Formula & Method & Result \\
\hline
MgGeAs$_{2}$(110) covered by Pd(100) & r2SCAN+rVV10 & shortest distance across 2.39 Å; interface dipole 0.645 eV \\
BaF$_{2}$(110) on top of CuGaTe$_{2}$(110) & r2SCAN+rVV10 with HSE06 band edges & valence offset (film less substrate) -5.23 eV; conduction offset (film less substrate) 2.40 eV \\